DFT results

| formula | space group | system | method | calculated band gap [eV] | experiment |
|---|---|---|---|---|---|
| Ga₂PBi | I-42d | (1 1 0) surface plane, 8.3 Å slab | HISS | 1.51 | - |
| SnMn₂S₆ | C2/m | atomically thin sheet, layer number N = 1 | HISS | 1.07 | - |
| Ti2CrRh | P4/mmm | (110) surface, 4.2 Å film | PBEsol+DMFT | 0.00 | - |
| Mg₃Ba₄ | I4/mmm | (1 0 1) surface plane, 4.2 Å slab | GGA-PBEsol | 0.00 | - |
| Ni₂BaSi | - | (100) surface slab, approximately 10 Å thick, with La on the outermost Ba sites | HISS+SOC | 0.00 | - |
| In5Sn6 | C2/m | (100) surface, 9.1 Å film | HSE | 0.00 | - |
| Zr₃GeO | Cmcm | (1 0 0) surface plane, 5.3 Å slab | GGA-PBEsol | 0.00 | - |
| VTi₂Se₆ | C2/m | atomically thin sheet, 2-layer slab | HISS | 0.00 | - |
| Rb2CaCl2I2 | I4/mmm | - | HSE | 5.15 | - |
| CuScSrSSe₂ | Cmcm | (1 1 0) surface plane, 7.5 Å slab | HSE | 2.41 | - |
| MoTa₂ | I4/mmm | (1 1 0) surface plane, 4.5 Å slab | rMS-RPBEl | 0.00 | - |
| Ir₃W | - | (100) surface slab, ~9 Å thick ({0001} of the parent hexagonal lattice) | HISS | 0.00 | - |
| RbCsBr₂F₂ | I4mm | (1 0 0) surface plane, 8.3 Å slab | HSE | 3.07 | - |
| BiGdO₄ | P2₁/c | (0 0 1) surface plane, 3.9 Å slab | HSE | 1.68 | - |
| Ti₄C₂SSe | P-6m2 | - | HSE | 0.00 | - |
| ZrO₂ (zirconia) | C2/m | (0 0 1) surface plane, 13.0 Å slab | HISS+SOC | 6.57 | bulk ZrO2 (phase not stated): band gap 5.6 eV |
| SnAg₂Pd₃ | Cmmm | (0 1 0) surface plane, 6.1 Å slab | MGGAC | 0.00 | - |
| WMo2AlN4 | P3m1 | (11-20) surface, 5.9 Å film | rev-vdW-DF2 | 0.18 | - |
| Al₃Ni₃PtCo | P4mm | (1 1 0) surface plane, 4.0 Å slab | GGA-PBEsol | 0.00 | - |
| RuNiCuAl2 | I4mm | (100) surface, 4.4 Å film | LDA (VWN) | 0.00 | - |
| PtRh₂Ru | I4/mmm | (1 0 0) surface plane, 3.8 Å slab | DFT-LDA | 0.00 | - |
| LaCoPdP2 | P4/nmm | (110) surface, 6.2 Å film | HSE | 0.00 | - |
| InCuAg₄ | P3m1 | (11-20) surface plane, 4.4 Å slab | GGA-PBEsol | 0.00 | - |
| Sc2SiSe | R-3m | - | HSE | 0.00 | - |